{"formula": "O-site Cl dopant in low-density a-InGaZnO4 (5.24 g/cc)", "case": "O site originally coordinated by Ga (1.82 Å), Zn (1.90 Å) and In (2.11 Å)", "xc": "r²SCAN", "remark": "a learned potential made the glass; not checked against measurements; one site in one model", "energy change on filling the oxygen vacancy from ½Cl2 (charge 0 before and +1 after, Fermi level at the conduction band edge, negative if favourable) [eV]": -2.30, "energy change on filling the oxygen vacancy from ½Cl2 (charge +2 before and +1 after, Fermi level at the conduction band edge, negative if favourable) [eV]": -2.82}
{"formula": "amorphous HfO2 surface with an OH density of 6.7 nm⁻²", "case": "reaction O-H* + Ru(EtCp)2 → O-Ru(EtCp)* + EtCpH (Ru(EtCp)2 = bis(ethylcyclopentadienyl)ruthenium) at a full inhibitor layer of (dimethylamino)trimethylsilane (bound by SiMe3(NMe2) + H* → SiC3H9* + C2H7N; 2.5 per nm²), less one molecule per cell,, A = 1.19 nm², P = 10 Pa", "xc": "transition-state theory on rev-vdW-DF2//r2SCAN+rVV10", "remark": "not checked against measurements; from a constrained structure, not a true saddle; one patch of a glass that a learned potential made; with estimated vibrations", "Arrhenius activation energy referenced to the adsorbed state at 250 °C [eV]": 2.35, "decadic logarithm of the rate coefficient in s⁻¹ for reaction out of the adsorbed state at 250 °C": -10.1, "lg(k_rev/s⁻¹), T = 250 °C": 8.9, "log10 γ (γ = reaction probability per collision) at 250 °C": -20.7}
{"formula": "diamond cubic Si", "case": "Si_i-Bi_Si complex, charge -1, Cs symmetry, atom: the defect's Si, with 4 Si and 1 Bi as neighbours", "xc": "r²SCAN", "remark": "further local modes may be missing", "largest wavenumber from the one-atom partial Hessian (rest of the lattice frozen) [cm-1]": 386, "ν̃_E (intermediate-stiffness axis, all other atoms fixed) [cm-1]": 320, "lowest principal Einstein frequency of the atom with the rest of the lattice held fixed [cm-1]": 274, "Einstein frequency along the stiffest axis (all other atoms fixed, 64-site supercell, single k-point) [cm-1]": 387}
{"formula": "α-quartz SiO2", "sg": "P3221, no. 154", "case": "H_i-Mg_Si complex, μ_tot(q = +1) = 0 μB, μ_tot(q = 0) = 1 μB, q = 0 in a metastable atomic configuration", "xc": "r²SCAN", "remark": "it has rearranged away from the named sites; one vibration describes it poorly; such values missed their lab check", "ħω_eff, charge state q = +1, along the +1/0 configuration coordinate [meV]": 41, "Huang-Rhys parameter for charge state 0, from the relaxed geometry of charge state +1": 290, "ħω_eff, charge state q = 0, along the +1/0 configuration coordinate [meV]": 15, "emission linewidth at 0 K for electron capture by the +1 charge state [eV]": 1.00}
{"formula": "Ca-doped polar orthorhombic HfO2 (Pca2₁) with Ca on 3.12% of cation sites and charge-compensating vacancies on 1.56% of O sites", "case": "(111) film, in-plane biaxial strain +2%, a single quasi-random Hf31CaO63 configuration", "xc": "r2SCAN+rVV10", "theoretical density [g cm⁻³]": 10.033, "ω_eff of the polar phonons [cm-1]": 285}
{"formula": "reaction Ta(CH3)3Cl2(g) + 25/2 SiH2Cl2(g) → TaSi2(s) + 15/2 SiHCl3(g) + 3 SiH3CH3(g) + 2 H2(g) + 9/2 HCl(g)", "xc": "rev-vdW-DF2", "remark": "this method missed its lab check, putting depositions too far uphill", "ΔE_rxn (electronic) [eV]": -0.20, "Gibbs reaction energy at 200 °C, all gases at 1 bar each [eV]": -1.70, "Gibbs reaction energy at 300 °C, all gases at 1 bar each [eV]": -1.99, "Gibbs reaction energy at 400 °C, all gases at 1 bar each [eV]": -2.28}
{"formula": "Ru (0001), bare", "case": "reaction C4H10O3P* + H2O → BuPO3H2 + OH* at a full inhibitor layer of butylphosphonic acid (bound by BuPO3H2 → PC4H10O3* + ½ H2; 5.7 per nm²), supercell area of 1.57 nm²", "xc": "optB88-vdW//r2SCAN+rVV10", "remark": "r2SCAN+rVV10 missed its lab check on layers' densities and losses; a higher saddle may lie on the way; a lower path may exist", "TS energy relative to separated reactants [eV]": 1.19}
{"formula": "unsupported (101) nanosheet comprising 8 cationic layers of orthorhombic Pca21-Hf0.5Zr0.5O2", "case": "polar axis c, Hf and Zr in alternate planes, with 1 × (O replaced by N on the positive face and O replaced by F on the negative face) per 37 Å² cell", "xc": "r2SCAN+rVV10", "remark": "not checked against measurements; the k-mesh can miss a band edge", "ionisation energy EI on the P+ side [eV]": 6.41, "ionization potential (IP) of the negative polar face [eV]": 7.03, "electron affinity of the positive polar surface [eV]": 2.64, "electron affinity of the negative polar surface [eV]": 3.27, "calculated bandgap (counting any surface states) [eV]": 3.8}
{"formula": "oxidation of the Ge–H bond in the Ge cluster model GeH2(GeH3)-H by H2O2 in aqueous solution", "case": "3 additional explicit water molecules, 1 M etchant, single-step oxidation", "xc": "ωB97M-V/SMD//B3LYP-D4", "remark": "this method missed its lab check", "Gibbs energy change ΔG for forming the prereaction complex from the separated reactants at 25 °C [kJ mol⁻¹]": 28.0, "free energy of the product complex with respect to the isolated reactants at 25 °C [kJ mol⁻¹]": -335.4}
{"formula": "amorphous sp²-BN", "case": "one NH3 molecule, one amorphous cell, at its B6N6 ring bottleneck, nearest atom 1.88 Å from the center in the gas-free matrix, minimum penetrant–matrix distance H–N 1.82 Å", "xc": "transition-state theory on r2SCAN+rVV10", "remark": "not checked against measurements; the glass is a bond-switching model; for the intact gas, which may also react with the glass; a lower path may be missing; uncertain by an order of magnitude or more; a real film may be far more permeable", "log10(P in mol/m/s/Pa) for the given cell, dilute-gas regime, 200 °C": -50.7, "log10(P in mol/m/s/Pa) for the given cell, dilute-gas regime, 400 °C": -40.4}
{"formula": "Zr", "sg": "P63/mmc", "case": "Cd on Zr's site at the I2 stacking fault on (0001)", "xc": "r²SCAN", "remark": "this method missed its lab check", "change in fault energy per 1% of sites, estimated for a dilute random solid solution [mJ/m²]": -12.5}
{"formula": "CpH adsorbed on hydroxylated α-Al2O3(0001), with 15.3 bridging OH per nm²", "case": "non-dissociative adsorption, θ = 0.73 nm⁻²", "xc": "ωB97M-V//r2SCAN+rVV10", "remark": "not checked against measurements", "Ead (negative values indicate attraction to the surface) [eV]": -0.57}
{"formula": "ferroelectric LiTaO3", "sg": "R3c", "case": "Cu on Li's site", "xc": "HSE", "remark": "less sure for a partly filled d or f shell; the carriers may be the host's own; a charge may not be stable; the host's gap is unsure; this method missed its lab check", "(2+/4+) transition level above the valence band [eV]": 0.33, "(2+/4+) transition level below the conduction band [eV]": 5.15}
{"formula": "a-Si3N4 slab terminated by NH2 (4.3 nm⁻²) and NH (4.3 nm⁻²)", "case": "H2O adsorbed on a full inhibitor layer of benzotriazole (bound by benzotriazole + NH2* → C6H4N3* + NH3; 3.4 per nm²), supercell area of 1.16 nm²", "xc": "transition-state theory on r2SCAN+rVV10", "remark": "this method missed its lab check on layers' densities and losses; one patch of a glass that a learned potential made; the slab has a lower form", "kB T² d ln k_des/dT for molecular desorption at 250 °C [eV]": 0.53, "lg(A/s⁻¹) for desorption of the undissociated molecule, T = 250 °C": 15.7, "log10 of the molecular desorption rate constant in s⁻¹ at 150 °C": 9.3, "log10 of the molecular desorption rate constant in s⁻¹ at 250 °C": 10.6, "log10 of the molecular desorption rate constant in s⁻¹ at 350 °C": 11.4, "log10 of the molecular desorption rate constant in s⁻¹ at 450 °C": 12.0}
{"formula": "Hf0.5Zr0.5O2 (orthorhombic, (100) orientation) on SiO2 (amorphous)", "case": "O atom (bonded to 1 Si at 1.65 Å, 1 Hf at 2.22 Å and 1 Zr at 2.30 Å; 3.8 Å from the defect's centre; at the interface) at an O vacancy (charge +2; 0.4 Å into the orthorhombic Hf0.5Zr0.5O2 from the interface) in a stack", "xc": "HSE", "remark": "one small model of the interface; the alloy is an ordered stand-in; atoms move off their sites", "oxygen partial atomic charge (IAO scheme, ground state) [e]": -0.88}
{"formula": "cubic Y2O3", "case": "v_Y-N_O complex, lowest-energy configuration for each charge state", "xc": "DD-r2SCAN", "remark": "not checked against measurements", "lowest principal value of the force dipole tensor at defect charge q = +2, Fermi level at the top of the valence band (positive when it dilates the crystal) [eV]": -0.8, "intermediate principal value of the elastic dipole tensor (positive = expansive) for charge state +2, Fermi level at the VBM [eV]": 3.4, "highest principal component of the elastic dipole tensor, P_max (charge state +2, Fermi level at the valence band maximum, positive for expansion of the host) [eV]": 6.0}
{"formula": "Co", "sg": "Fm-3m, no. 225", "case": "cleavage on the (100) plane, interlayer spacing 1.73 Å at the cleavage plane", "xc": "GGA-PBEsol", "rigid decohesion energy at an opening of 1.05 Å [J/m^2]": 3.265, "rigid decohesion energy at an opening of 1.4 Å [J/m^2]": 4.243, "rigid decohesion energy at an opening of 1.9 Å [J/m^2]": 5.122, "rigid decohesion energy at an opening of 2.6 Å [J/m^2]": 5.704, "rigid decohesion energy at an opening of 3.6 Å [J/m^2]": 5.946, "unrelaxed cleavage energy at full separation [J/m^2]": 5.990}
{"formula": "reaction Rh(C2H4)(Cp)* → Rh(C2H4)* + (Cp)* on Al/Rh-terminated RhAl(110)", "xc": "r2SCAN+rVV10//rev-vdW-DF2", "remark": "this method puts whole depositions too far uphill", "ΔrE for separately adsorbed species [eV]": 0.11}
{"formula": "bare W(110)", "case": "O atom (in CO; bonded to C) of reacted tricarbonyl(2,3-dimethylbutadiene)ruthenium (split into C8H10O2Ru (on W) and CO (on W)), coverage 0.88 per nm²", "xc": "RPBE ΔSCF on r2SCAN+rVV10 geometries", "remark": "its lab check passed, but had no case like this; other products may be lower", "O 1s core-level binding energy (CLBE, Fermi-level reference, aligned to one measured peak) [eV]": 531.00}
{"formula": "the reaction Al(CH3)2F* → Al(CH3)F* + CH3* on Al-terminated Al3Ti(110)", "xc": "harmonic transition-state theory on optB88-vdW//rev-vdW-DF2", "remark": "the same calculation in rev-vdW-DF2 missed its lab check on barriers", "log10(k1/s⁻¹), forward step, T = 200 °C": 11.7, "log10(k1/s⁻¹), forward step, T = 300 °C": 11.8, "log10(k1/s⁻¹), forward step, T = 400 °C": 11.8, "log10 kb (s⁻¹ per site, unit coverages) at 300 °C": 10.9, "log10 of the reactive uptake coefficient per gas-surface collision at T = 300 °C": 0.0}
{"formula": "AlN(10-10) with 1 ML NH2 atop surface Al and 1 ML H atop surface N (one per site)", "case": "band of the Al-N stretch of NH2 bonded to Al and Hf (mixed with the motion of the slab's own bonds; one mode per cell) at the reacting site after the step N-H* + Hf(NMe2)4 → N-Hf(NMe2)3* + HNMe2, simulation cell of 0.9 nm²", "xc": "r2SCAN+rVV10", "remark": "noisy force constants; the product may have lower forms", "Cartesian force constant of the bonded pair projected onto the bond axis [eV/Å²]": 11.9, "assigned motion's contribution to the vibrational band [%]": 59}
{"formula": "trisilylamine adsorbed on bare RuAl(110)", "case": "coverage 1.00 per nm², reacted: split into Si3NH4 (on Al and Ru) and 5 × H (on Ru), 5 Si-H bonds opened", "xc": "r2SCAN+rVV10", "total Bader charge of the atoms originally in the adsorbate [e]": -1.75, "work function change upon adsorption [eV]": 0.30}
{"formula": "gas-phase dissociative electron attachment e⁻ + Mo(NtBu)(OH) → Mo(NtBu) + OH⁻", "xc": "ωB97M-V//ωB97X-D3(BJ)", "remark": "not checked against measurements; a ground state's spin is unsure", "0 K thermochemical limit for the reaction [eV]": 3.32}
{"formula": "the reaction SiCl3I* → SiCl2I* + Cl* on Ru/Si-terminated CsCl-type RuSi(110)", "xc": "rev-vdW-DF2", "remark": "not checked against measurements", "ΔrE for separately adsorbed species [eV]": -1.19}
{"formula": "initially clean Cu(111) after adsorption of 27.3 F atoms per nm²", "case": "reaction HF(g) → F(surface) + 1/2 H2(g), cell area 0.66 nm²", "xc": "r2SCAN+rVV10", "remark": "this method missed its lab check; a rebuilt layer, which a real surface needn't reach", "average ΔE of reaction over the coverage range from zero to the present coverage [eV]": -0.02}
{"formula": "CCHCHCHCCC on the (110) surface of molybdenum", "xc": "rev-vdW-DF2", "remark": "this method missed its lab check", "formation energy ΔEf with respect to gaseous CH4 and H2 [eV]": 5.91}
{"formula": "TiSi2(001) (Strukturbericht C54, clean surface)", "case": "surface Si atom (bonded to 3 Si and 4 Ti, and to N of the adsorbate; level with the adsorbate-free surface's top heavy atom) beside intact adsorbed benzotriazole, at a coverage of 0.64/nm²", "xc": "r2SCAN+rVV10", "remark": "the thin slab distorts; the surface is metastable, as it has a lower form", "Si-Si bond length (min) [Å]": 2.49, "length of the longest silicon–silicon bond [Å]": 2.62, "minimum Si–Ti bond length [Å]": 2.59, "Si-Ti bond length (max) [Å]": 2.85, "surface–adsorbate Si–N bond length [Å]": 1.86}
{"formula": "aqueous conversion of [Zr(C2O4)(OH)3(H2O)]⁻ (distorted octahedral, singlet, ligand bound by 2 carboxyl O) to [Zr(C2O4)(OH)3]⁻ (trigonal bipyramidal, singlet, ligand bound by 2 carboxyl O)", "case": "balanced by liquid water; ligand, in any protonation state: oxalate", "xc": "PBE0-D3(BJ)/SMD//B3LYP-D4 with no outer waters", "remark": "not checked against measurements", "standard free energy change ΔG° at 25 °C [kJ mol⁻¹]": 8.8}
{"formula": "isolated Fe⁰–Nb⁰ atom pair", "case": "lowest electronic state identified", "xc": "scalar-relativistic r2SCAN", "splitting between the two lowest-energy electron configurations found (R = 1.8 Å) [eV]": 0.20}
{"formula": "a-In–Ga–Zn–O with cation ratio In:Ga:Zn = 2:1:1", "case": "O atom (bonded to 2 In, 1 Ga and 1 Zn at 1.84 to 2.47 Å), defect-free, melt-quenched sample 1", "xc": "r2SCAN with semicore states", "remark": "such values missed their lab check; a learned potential made the glass", "oxygen-17 quadrupolar coupling C_Q [MHz]": 3.88}
{"formula": "P21/c HfO2 with N substituting on 3.12% of anion sites, charge-balanced by O vacancies at 1.56% site concentration", "case": "clamping: polar-phase (111) plane at 0% biaxial strain, orientation: lowest in energy for this phase, cell: Hf32O61N2", "xc": "r2SCAN+rVV10", "remark": "the monoclinic phase is strongly distorted", "average Z*_Born(Hf) [e]": 5.16, "average Z*_Born(N) [e]": -3.09, "average Z*_Born(O) [e]": -2.61}
{"formula": "the gas-phase reaction SiH(NMe2)3 → SiH(NMe2)2 + NMe2", "xc": "PBE0-D3(BJ)", "remark": "not checked against measurements", "BDE_298 [kJ mol⁻¹]": 381.2, "ΔrS(298 K, 1 bar) [J/(mol K)]": 208}